4H-CSi, P_Si-As_Si, 4H, Q = 0, Si–C bonds of 1.88–1.89 Å (4 bonds) at one Si site and 1.89–1.90 Å (4 bonds) at the other | DFT (r2SCAN) (remark: such values missed their lab check) | initial-state Si 2p binding-energy shift from the perfect crystal (mean over 2 atoms 4.0 Å from the defect's centre): 0.04 eV | initial-state Si 2p binding-energy shift from the perfect crystal (mean over 2 atoms 4.1 Å from the defect's centre): 0.04 eV | initial-state Si 2p binding-energy shift from the perfect crystal (one atom 4.5 Å from the defect's centre): 0.03 eV | initial-state Si 2p binding-energy shift from the perfect crystal (one atom 5.5 Å from the defect's centre): -0.24 eV